DFT results

reaction Rh(acac)(CO)2* → Rh(acac)(CO)* + CO* on Rh(111) precovered with 6.4 CH3 per nm², 1.57 nm² cell, acac: acetylacetonate | rev-vdW-DF2 (remark: this method missed its lab check on clean surfaces' barriers) | activation barrier from the adsorbed reactant 0.18 eV | energy of the transition state relative to the gas-phase reactant -2.34 eV | energy of the transition state less that on the clean surface, both relative to the gas 0.69 eV
loss of one H atom from adsorbed CH2CH to the Ru(0001) surface, leaving C2H2* and H* | optB88-vdW//rev-vdW-DF2 (remark: the same calculation in rev-vdW-DF2 missed its lab check) | activation barrier from the adsorbed reactant 0.42 eV
the reaction Al(CH3)F2* → AlF2* + CH3* on Al-terminated Al3Ta(110) | rev-vdW-DF2 (remark: this method missed its lab check) | activation barrier from the adsorbed reactant 0.94 eV | energy of the transition state relative to the gas-phase reactant -1.14 eV
CH2CHC* → CHCHC* + H* on the Ni/Si-terminated NiSi(010) surface (lattice parameters b < a < c) | rev-vdW-DF2 (remark: this method missed its lab check) | activation barrier from the adsorbed reactant 1.29 eV
bond-breaking step that turns adsorbed CH2CCH into adsorbed CH2CC plus hydrogen adatom on Al/Ir-terminated IrAl(110) | optB88-vdW//rev-vdW-DF2 (remark: the same calculation in rev-vdW-DF2 missed its lab check; a much lower path may exist) | activation barrier from the adsorbed reactant 1.40 eV
surface decomposition of CH3N* to CH3* + N* on the Si termination of NbSi2(10-12) | optB88-vdW//rev-vdW-DF2 (remark: the same calculation in rev-vdW-DF2 missed its lab check; the surface itself rearranges) | activation barrier from the adsorbed reactant 1.77 eV
CH2NH2* -> CHNH2* + H* on δ-Ni2Si(100) with Ni termination, in the b < a < c setting | rev-vdW-DF2 (remark: this method missed its lab check) | activation barrier from the adsorbed reactant 0.79 eV
HCl* → Cl* + H* on Ru/Si-terminated CsCl-type RuSi(110) | rev-vdW-DF2 (remark: this method missed its lab check) | activation barrier from the adsorbed reactant 0.06 eV | energy of the transition state relative to the gas-phase reactant -0.19 eV
splitting of an adsorbed N2 molecule into 2 N adatoms on B-precovered Mo(110), B coverage 23.2 nm⁻², 1.12 nm² cell | RPBE//rev-vdW-DF2 (remark: the reactant is unbound in this method, so this means little) | activation barrier from the adsorbed reactant 0.17 eV
decomposition of adsorbed Ni(CH3)Cl to adsorbed NiCl and adsorbed CH3 on Al/Ni-terminated NiAl(110) | r2SCAN+rVV10//rev-vdW-DF2 (remark: the same calculation in rev-vdW-DF2 missed its lab check) | activation barrier from the adsorbed reactant 0.59 eV
elementary step CCCC* → 2C2* on CoSi(100) (Co/Si-terminated) | r2SCAN+rVV10//rev-vdW-DF2 (remark: the same calculation in rev-vdW-DF2 missed its lab check; the slab's lower magnetic state isn't used) | activation barrier from the adsorbed reactant 0.76 eV
the reaction Ta(N(CH3)2)4N* → Ta(N(CH3)2)4* + N* on N-terminated ε-TaN(10-11) | rev-vdW-DF2 (remark: this method missed its lab check; the saddle has no imaginary mode on a rigid slab; the barrier may be too low, as DFT didn't follow the whole path) | activation barrier from the adsorbed reactant 1.42 eV